Compound & Space group & Functional & D(E) averaged from about 0.4 eV below to about 0.4 eV above E_F [states/eV per atom] \\
\hline
tetragonal Ru₂VO₆ & P-42₁m, tetragonal & r²SCAN & 0.476 \\
hexagonal MgCo₆As₄ & P-6m2, hexagonal & PBEsol & 0.674 \\